DFT results

vdW-DF-cx gives Ca$_2$LaN$_2$ (P$\bar{3}$m1) a mass per unit volume of 3.80 g/cm³, a signed distance to the hull of all other phases (positive above) of 19 meV per atom and a density of states at the Fermi level of 0.19 per eV per atom.

r2SCAN+rVV10 predicts that SrSbO$_2$I (Cmcm) has a mass per unit volume of 5.61 g/cm³, a signed distance to the hull of all other phases (positive above) of -76 meV per atom and a cohesion energy of 4.48 eV per atom.

r2SCAN meta-GGA gives ZrTc2 (P63/mmc) a mass per unit volume of 9.34 g/cm³, a signed distance to the hull of all other phases (positive above) of -47 meV per atom, a cohesion energy of 6.42 eV per atom and a density of states at the Fermi level of 0.90 per eV per atom.

r2SCAN meta-GGA gives SrZn$_4$Ge (P$\bar{6}$m2) a mass per unit volume of 6.14 g/cm³, a signed distance to the hull of all other phases (positive above) of 184 meV per atom, a cohesion energy of 2.11 eV per atom and a density of states at the Fermi level of 0.27 per eV per atom.

r2SCAN meta-GGA gives Cs$_2$ZrBi$_2$ (Ibam) a mass per unit volume of 5.13 g/cm³, a signed distance to the hull of all other phases (positive above) of -35 meV per atom and a cohesion energy of 2.87 eV per atom.

r2SCAN meta-GGA gives Sn$_2$OF$_5$ (C2) a mass per unit volume of 4.51 g/cm³, a signed distance to the hull of all other phases (positive above) of 163 meV per atom, a cohesion energy of 4.05 eV per atom and a density of states at the Fermi level of 0.14 per eV per atom.

r2SCAN+U gives rhodium vanadate (P4$_3$) a mass per unit volume of 5.86 g/cm³ and a signed distance to the hull of all other phases (positive above) of 15 meV per atom.

r2SCAN meta-GGA gives CaLa$_4$O$_6$ (C2/m) a mass per unit volume of 6.20 g/cm³, a signed distance to the hull of all other phases (positive above) of 119 meV per atom, a cohesion energy of 6.42 eV per atom and a density of states at the Fermi level of 0.17 per eV per atom.